DFT results

Within PBEsol ΔSCF on r2SCAN+rVV10 geometries, a surface Rh atom (bonded to 9 Rh, and to W of the adsorbate; 0.1 Å above the adsorbate-free surface's top heavy atom) beside reacted WOCl4 (split into Cl2OW (on Rh) and 2 × Cl (on Rh)) on clean (111) surface of rhodium (1.01 nm⁻² coverage) (remark: its lab check passed, but had no case like this; other products may be lower) is found to have a Rh 3d5/2 core-level binding energy relative to E$_F$ (calibrated against one experimental peak) of 307.38 eV and a ΔE$_B$(Rh 3d5/2) relative to the substrate line of 0.16 eV.